transition-state theory on r2SCAN+rVV10 (no better than guessing on published processes) predicts that the initial uptake of Mo(CO)6 after the inhibitor trimethylamine (100 Pa; a layer with a one-molecule gap in each cell wherever it stays) on bare W(110) vs. amorphous Si₃N₄ (4.3 nm⁻² NH₂, 4.3 nm⁻² NH) (precursor supplied at 10 Pa) (remark: this method missed its lab check on sticking probabilities; first steps on ideal surfaces, not a film's selectivity; one patch of a glass that a learned potential made; the slab has a lower form; this approach missed its lab check on selectivity; uptake on W(110) may be too high) has a base-10 logarithm of the uptake rate on W(110) relative to Si₃N₄ at 150 °C of 11.8, a base-10 logarithm of the uptake rate on W(110) relative to Si₃N₄ at 250 °C of 10.3 and a base-10 logarithm of the uptake rate on W(110) relative to Si₃N₄ at 350 °C of 9.3.